Simulation summary

Task: estimate the r2SCAN result for Li$_{5}$PS$_{4}$Cl$_{2}$ [Amm2] (uniaxial [010] strain of -1.5%).
Answer: first-shell Li bond distance (max.) 2.705 Å

Task: estimate the PBE result for LiMnO2 [P-1].
Answer: first-shell Li bond distance (max.) 2.328 Å